Computed values

1. ScCuAsCl in R3m, two-dimensional crystal, N = 2 layers: DFT-LDA magnetic moment 0.0 Bohr magnetons per atom
2. tantalum molybdenum sulfide TaMo$_{3}$S$_{8}$ in P$\bar{6}$m2: r²SCAN+D3(BJ) a-axis length 3.209 Å, length of lattice vector c 24.58 Å
3. Pt$_{4}$SeS$_{5}$Te$_{2}$, two-dimensional crystal: DFT (PBE) (remark: doubtful) ionization potential 5.2 eV
4. monoclinic Mo2TiWTe8 in Cm, No. 8: optB88-vdW density of states N(E) averaged over approximately E$_{F}$ ± 0.4 eV 0.398 states/eV per atom